compound	case	theory	remark	harmonic wavenumber (intensity-weighted mean) [cm-1]
α-cristobalite SiO2(101) with 4.9 single silanols per nm²	band of the Si-O stretch of OH bonded to Si (mixed with the motion of the slab's own bonds; the higher in wavenumber of 2 such; 2 modes per cell) at the reacting site before the step O-HfCl3* + glycol → O-HfCl2(OCH2CH2OH)* + HCl (earlier: HfCl4 binds at O-H and loses Cl as HCl), 1.6 nm² cell	rev-vdW-DF2	such values missed their lab check in r2SCAN+rVV10	959